First-principles data

crystal	symmetry	theory	remark	result
quadruple perovskite PrCu3Fe4O12	-	HSE06	4f moments left out	maximum absolute site-projected moment within Fe spheres 3.98 μ_B
Cu8Al2Ge	C2/m	r2SCAN	-	principal EFG component V_zz at the Al site -0.29 ×10²¹ V/m²; EFG asymmetry (Al) 0.95; magnitude of the Al quadrupole coupling constant 1.04 MHz; max. NQR freq. (Al) 0.279 MHz; principal EFG component V_zz at the Ge site 1.55 ×10²¹ V/m²; EFG asymmetry (Ge) 0.50